First-principles data

We ran HSE06 ΔSCF on an N atom (bonded to 1 H at 1.00 Å and 3 Ga at 1.95 Å; bonded to the added H; 1.2 Å into the Al0.25Ga0.75N from the interface at the Ga face (0001) of GaN) at interstitial H (charge +1; 0.2 Å into the Al0.25Ga0.75N from the interface at the Ga face (0001) of GaN) in a stack of fully strained Al0.25Ga0.75N epilayer on GaN(0001) (remark: atoms' shifts narrowly missed their lab check; one small model of the interface; the alloy is an ordered stand-in; includes this model's interface dipole) and found that its N 1s binding energy shift referenced to the average in the interior of defect-free GaN is 1.29 eV.